First-principles data

Ca2LuWO6 [C2/m], on the lattice of Sr2LuWO6; r2SCAN; density of states within about 0.2 eV of the Fermi level: 0.483 states/eV per atom
Ca2AgCd [Fm-3m]; r2SCAN; density of states within about 0.2 eV of the Fermi level: 0.750 states/eV per atom; mean Fermi velocity: 6.379 10⁵ m/s; Drude plasma energy (mean over directions): 6.195 eV; resistivity times mean free path, ρλ (mean over directions): 10.31 10⁻¹⁶ Ω m²
Zr₂Al [I4/mcm]; r²SCAN+SOC; density of states within about 0.2 eV of the Fermi level: 1.028 states/eV per atom
Mo₄PdSi₅ [P4/mmm], lattice fixed to that of Ru₄PdSi₅; PBEsol (remark: doubtful); density of states within about 0.2 eV of the Fermi level: 0.884 states/eV per atom